First-principles data

Within DFT-LDA, half-Heusler ScRhTe (+0.75% biaxial strain in the (001) plane) is found to have a calculated Eg of 0.34 eV.
Within rVV10, Ti2SSeTe2 [R3m] (on the lattice of Mo2SSeTe2) is found to have a density of states within about 0.2 eV of the Fermi energy of 0.833 states/eV per atom.